Computed values

compound & case & method & remark & transition level above valence band of amorphous InGaZnO4 (+1/0) [eV] \\
\hline
near-interface N_O plus F in an a-SiO2/a-InGaZnO4 stack & 3.0 Å into the amorphous InGaZnO4 from interface 1 & TASK & one site in one model; a metastable level in HSE06; the glass itself may hold the carrier; includes a wider rearrangement of the stack; its depth differs with its charge; the same calculation in HSE06 missed its lab check & 1.74 \\